Q: What does r2SCAN+SOC give for Ir₂Cu₃Al₃ in P3m1?
A: The N(E) within ~0.2 eV of E_F is 0.313 states/eV per atom.

Q: What does hybrid DFT (HSE06) give for the (101̄1) surface of Ti₂PdCu₂Zn₂ in R3̄m (d_slab = 10.8 Å)?
A: The magnetization M is 0.36 Bohr magnetons per atom.

Task: estimate the HISS result for the (112̄0) surface of HfZrCS in R3m (d_slab = 8.4 Å).
Answer: vacuum work function 3.41 eV

Task: estimate the hybrid DFT (HSE06) result for SnSiGe₂ in Pmm2.
Answer: calculated largest eigenvalue gap in the neighborhood of the Fermi level 0.321 eV and calculated energy gap between occupied and unoccupied states 0.321 eV